First-principles data

NaLiHfF6 (P312) was studied in OFR2, where its formation energy equals -3.4 eV/atom.
monoclinic CoAl<sub>7</sub>MoW<sub>2</sub> (Cm) was studied in vdW-DF2, where its formation energy equals -0.2 eV/atom.
Within PBEsol, trigonal Co<sub>7</sub>PdGe<sub>4</sub> (P-3m1) is found to have a formation energy of -0.2 eV/atom.
monoclinic CaSrPb<sub>2</sub>Te<sub>4</sub> (P2/m) was studied in PET-MAD-S 1.6 (machine-learned potential), where its formation energy equals -1.2 eV/atom.
Within r2SCAN+rVV10, orthorhombic In<sub>2</sub>Fe<sub>3</sub>Si<sub>4</sub> (Cmcm) (remark: doubtful: it includes the strain energy of another functional's geometry) is found to have a formation energy of 0.0 eV/atom.
Within RPA@PBEsol, trigonal SnFe<sub>2</sub> (P-3m1) (remark: doubtful: it includes the strain energy of another functional's geometry) is found to have a formation energy of 0.1 eV/atom.
Within PBEsol, CrMo4Ni (P3m1) is found to have a formation energy of 0.4 eV/atom.
Within GAM, rhombohedral ordered Mo<sub>0.5</sub>W<sub>0.5</sub>B<sub>2</sub> (R-3m) (R-3m ordered phase, 14% dissimilar pairs) is found to have a formation energy of -0.6 eV/atom.
Within PBEsol, orthorhombic Pt<sub>2</sub>PdSrO<sub>6</sub> (Cmmm) is found to have a formation energy of -1.1 eV/atom.
monoclinic C<sub>2</sub>H<sub>6</sub>Cu (P2<sub>1</sub>/c) was studied in LDA (remark: doubtful: it includes the strain energy of another functional's geometry), where its formation energy equals 0.0 eV/atom.
Within HSE06+D3(BJ), rhombohedral Sn<sub>2</sub>TiS<sub>6</sub> (R-3) is found to have a formation energy of -0.9 eV/atom.
Within PET-OMAD-S+D3(BJ) (machine-learned potential), La3InTe6 (R3m) is found to have a formation energy of -0.9 eV/atom.
Within r2SCAN+SOC, Y4SnSbS2 (P2/m) is found to have a formation energy of -1.7 eV/atom.
Within PBEsol, Ga2Al2NP3 (P3m1) is found to have a formation energy of -0.4 eV/atom.
Within r²SCAN, Hf3Pd2Ni2P4 (Pm) is found to have a formation energy of -1.0 eV/atom.
Within PBEsol, rhombohedral Ga<sub>3</sub>CuZr<sub>2</sub> (R-3m) is found to have a formation energy of -0.6 eV/atom.